Calculated properties

r²SCAN predicts that a Ga atom (bonded to 4 O at 1.80 to 1.89 Å) in a-InGaZnO$_{4}$ obtained at a quenching rate of 3 K ps⁻¹ (non-defective cell, melt-quench realization 1) (remark: such values missed their lab check; a learned potential made the glass) has a nuclear quadrupole coupling constant C_Q of ⁷¹Ga of -26.0 MHz and an asymmetry η$_{Q}$ of the quadrupole coupling tensor of 0.56.